crystal  case  theory  remark  ¹⁷O NMR quadrupolar coupling parameter C_Q [MHz]
low-density a-InGaZnO₄ model with ρ = 4.75 g·cm⁻³  O atom (bonded to 1 In, 1 Ga and 1 Zn; to 2 In, 1 Ga and 1 Zn without the defect; 1.85 Å from the defect) at interstitial H (charge +1; as a hydroxyl; nearest metals Zn at 2.4 Å, In at 2.5 Å, Zn at 2.8 Å, Zn at 2.9 Å and Ga at 3.2 Å)  HSE06 on r2SCAN geometries  such values missed their lab check; a learned potential made the glass; includes a lasting rearrangement of the glass  3.39